First-principles data

Crystal  Space group  Functional  Remark  Formation energy [eV/atom]
hexagonal intermetallic TaCoRu  P6₃/mmc  MACE-MPA-0 (machine-learned potential)  -  -0.3
tetragonal intermetallic ZrTi₂Mo  P4/mmm  HSE06  doubtful: it includes the strain energy of another functional's geometry  0.0
trigonal Ga₃InN₂As₂  P3m1  HSE06  doubtful: it includes the strain energy of another functional's geometry  -0.2
monoclinic Bi₃Sb₂Se₂  C2/m  PBEsol  -  -0.1
tetragonal lanthanum palladium arsenide LaPd₆As  P4/mmm  r2SCAN  -  -0.5
Cd2CrAlO5  Ima2  PBE+U  -  -2.0
orthorhombic Li₂Na₂KRb₃Te₄  Fmm2  PBEsol+D3(BJ)  doubtful: it includes the strain energy of another functional's geometry  -1.1
LiBa4Nb3O12  Im-3m  HSE06  -  -3.0